First-principles data

| Formula | Space group | System | Method | Result |
|---|---|---|---|---|
| TlAg2RhO4 | P-31m | temperature: 300, grain: 50 | r2SCAN | lattice contribution to the thermal conductivity at 300 K, maximized over direction (Boltzmann equation, r2SCAN functional) 6.03 W/(m·K); mean κ_lat at 300 K with no phonon–isotope scattering (r2SCAN phonon BTE) 5.45 W/(m·K); four-phonon (4ph) share of scattering among the phonons responsible for heat transport at 300 K from the Peierls–Boltzmann equation in r2SCAN 22.6 %; phonon mean free path at which the normalized cumulative κL reaches 0.5 (BTE with r2SCAN, T = 300 K) 40.9 nm; r2SCAN-BTE κl ∥ a at 300 K 6.03 W/(m·K); lattice thermal conductivity along the b axis at 300 K (BTE, r2SCAN) 6.03 W/(m·K) |
| LaBO3 | Pnma | - | r2SCAN | lattice contribution to the thermal conductivity at 300 K, maximized over direction (Boltzmann equation, r2SCAN functional) 4.11 W/(m·K) |
| Ra2YBiO6 | Fm-3m | temperature: 300 | r2SCAN | lattice contribution to the thermal conductivity at 300 K, maximized over direction (Boltzmann equation, r2SCAN functional) 3.80 W/(m·K); mean κ_lat at 300 K with no phonon–isotope scattering (r2SCAN phonon BTE) 3.80 W/(m·K); four-phonon (4ph) share of scattering among the phonons responsible for heat transport at 300 K from the Peierls–Boltzmann equation in r2SCAN 16.2 %; phonon mean free path at which the normalized cumulative κL reaches 0.5 (BTE with r2SCAN, T = 300 K) 9.6 nm; r2SCAN-BTE κl ∥ a at 300 K 3.80 W/(m·K); lattice thermal conductivity along the b axis at 300 K (BTE, r2SCAN) 3.80 W/(m·K) |
| KNaLi2Mg2Si2S8 | P-4 | temperature: 300 | r2SCAN+rVV10 | lattice contribution to the thermal conductivity at 300 K, maximized over direction (Boltzmann equation, r2SCAN functional) 1.56 W/(m·K); mean κ_lat at 300 K with no phonon–isotope scattering (r2SCAN phonon BTE) 1.33 W/(m·K); four-phonon (4ph) share of scattering among the phonons responsible for heat transport at 300 K from the Peierls–Boltzmann equation in r2SCAN 31.0 %; phonon mean free path at which the normalized cumulative κL reaches 0.5 (BTE with r2SCAN, T = 300 K) 2.9 nm; r2SCAN-BTE κl ∥ a at 300 K 1.56 W/(m·K); lattice thermal conductivity along the b axis at 300 K (BTE, r2SCAN) 1.56 W/(m·K) |